DFT results

With TPSS, we obtain for Cr7Ta6 (R-3m) (remark: doubtful: it includes the strain energy of another functional's geometry) an energy of formation of -0.05 eV per atom.